DFT results

With RPBE//rev-vdW-DF2, we obtain for SiCl4* → SiCl3* + Cl* on Ni(111) (remark: the reactant is unbound in this method, so this means little) a reaction barrier measured from the adsorbed reactant of 0.89 eV.
With RPBE ΔSCF on r2SCAN+rVV10 geometries, we obtain for a C atom (bonded to 6 Ti of the surface) of reacted Mo(CO)6 (split into C4MoO4 (on Ti), C (on Ti), O (on Ti) and CO (on Ti)) on Ti(0001) (clean surface) (surface coverage 0.84 nm⁻²) (remark: its lab check passed, but had no case like this; other products may be lower) a BE(C 1s) relative to the Fermi edge with single-line experimental calibration of 282.03 eV.
Calculations on the reaction O-H* + InMe2(dmp) → O-InMe(dmp)* + CH4 (first ligand exchange; dmp = 3-dimethylaminopropyl) on hydroxylated α-Al2O3(0001), with 15.3 bridging OH per nm² (cell area 1.37 nm²) with RPBE//r2SCAN+rVV10 (remark: r2SCAN+rVV10 missed its lab check on barriers) yield a largest minimum-to-saddle energy rise of 1.46 eV, a TS energy relative to isolated reactants of 1.87 eV, a reverse activation barrier Ea,r with respect to the adsorbed products of 1.71 eV and an overall kinetic barrier (largest E_later − E_earlier over all pairs of states, counting desorption) of 1.87 eV.
With LDA, we obtain for Ca/Hf co-substituted wurtzite GaN with cation-site fractions of 8.33% Ca and 8.33% Hf ((0001)-oriented film at 0% biaxial strain, single Ga40Ca4Hf4N48 special quasirandom structure, lowest unconstrained polarization-switching path found for 48 formula units) (remark: not checked against measurements) a polarisation switching barrier of 93.8 meV per formula unit.